- amorphous In-Zn-O with In:Zn = 1:5, O atom (bonded to 5 Zn at 1.98 to 2.38 Å), defect-free, melt-quenched sample 1: HSE06 on r2SCAN geometries (remark: such values missed their lab check; a learned potential made the glass) electric quadrupole coupling constant C_Q of the O-17 nucleus -1.99 MHz
- amorphous Ga-Zn-O with Ga:Zn = 5:1, O atom (of a hydroxyl; neighbours Ga at 1.92 Å (which has 4 O), Ga at 2.17 Å (4 O); H at 0.974 Å; 0.97 Å from the defect) at interstitial H (charge -1; as a hydroxyl; nearest metals Ga at 2.3 Å, Zn at 2.4 Å, Ga at 2.5 Å, Ga at 2.6 Å and Ga at 2.7 Å): HSE06 on r2SCAN geometries (remark: such values missed their lab check; a learned potential made the glass; metals trap two of the electrons, and in HSE06 such forms are almost never as stable as charge +1; includes a lasting rearrangement of the glass; the sign means little, as η is near 1) electric quadrupole coupling constant C_Q of the O-17 nucleus 6.30 MHz, asymmetry parameter η of the electric field gradient tensor 0.97